Compound & Symmetry & System & Method & Remark & Result & experimental value \\
\hline
Sr$_{2}$Pd$_{4}$P$_{3}$Sb & P-4m2, no. 115 & $\mathrm{Cd_{Sb}}$, 1/4 substitution & rMS-RPBEl & - & D(E) averaged from about 0.4 eV below to about 0.4 eV above E$_{F}$ 0.492 states/eV per atom & - \\
BaSr$_{2}$TaN$_{3}$ & Amm2, no. 38 & - & GGA-PBEsol & - & m$_{e}$* 0.71 m_0 & - \\
Ti4Rh3 & R-3 & neutral Rh vacancy, 28-atom cell, Rh-rich & r2SCAN+D3(BJ)-ATM & - & E$_{f}$ 2.3 eV & - \\
MgScRhZn & F-43m, no. 216 & (110) surface plane, 11.3 Å thick layer & HSE & - & electron work function 3.9 eV & - \\
Ba$_{3}$In$_{2}$Sn$_{3}$ & P2$_{1}$/m, no. 11 & $\mathrm{Bi_{Sn}}$ (9-fold site), 1/12 substitution & GAM & doubtful: it includes the strain energy of another functional's geometry & substitution energy -0.3 eV & - \\
Y3Ag3SnSe8 & R-3m & Cd substituting for Ag, 1 in 6 & GGA-PBEsol & - & substitution energy -0.9 eV & - \\
cuprite Cu$_{2}$O & - & $\mathrm{Bi_{Cu}}$, 1/16 substitution & r2SCANh & doubtful: the moment doesn't fit the electron count, so bands are partly filled on this k-mesh & computed maximum gap around the Fermi energy 0.228 eV; computed ε(lowest unoccupied) − ε(highest occupied) 0.000 eV; total spin magnetic moment of the cell 1.5 μ_B; largest local spin magnetic moment μ$_{spin}$ 0.387 μ_B & undoped Cu2O (Pn-3m): band gap = 2.17 eV (300 K, direct) \\
Ti$_{3}$Ga$_{2}$N & P4$_{1}$32, no. 213 & - & HSE & - & D(E) averaged from about 0.4 eV below to about 0.4 eV above E$_{F}$ 0.471 states/eV per atom & - \\
Cs$_{2}$CdAsH & P2$_{1}$/m, no. 11 & (100) surface plane, 7.2 Å thick layer & GGA-PBEsol & - & CBM depth below vacuum 0.9 eV & - \\
AlNbO$_{4}$ & C2/c, no. 15 & (010) surface plane, 10.1 Å thick layer & HSEsol & - & ionization energy 8.1 eV & - \\
CoPd$_{2}$ & Immm, no. 71 & - & BEEF-vdW & without LO-TO splitting & top zone-centre optical mode 206 cm^-1 & - \\
Y$_{3}$TaO$_{7}$ & P-1, no. 2 & $\mathrm{P_{O}}$ (site 1 of 7), 1/28 substitution & r²SCAN & - & total spin magnetic moment of the cell 1 μ_B; largest local spin magnetic moment μ$_{spin}$ 0.487 μ_B & - \\
layered perovskite Sr$_{2}$RuO$_{4}$ & I4/mmm, no. 139 & (001) surface plane, 19.0 Å thick layer & HSE & - & D(E) averaged from about 0.2 eV below to about 0.2 eV above E$_{F}$ 0.411 states/eV per atom & - \\
Zr$_{3}$Mo$_{3}$N$_{4}$ & R32, no. 155 & - & GGA-PBEsol & - & D(E) averaged from about 0.4 eV below to about 0.4 eV above E$_{F}$ 0.498 states/eV per atom & - \\
CsRbAg$_{6}$Te$_{4}$ & C2/m, no. 12 & - & mBEEF & - & computed E$_{g}$ 2.4 eV & - \\
LiBa2AlS4 & P21/m & - & B3PW91 & - & computed maximum gap around the Fermi energy 3.672 eV; computed ε(lowest unoccupied) − ε(highest occupied) 3.672 eV & - \\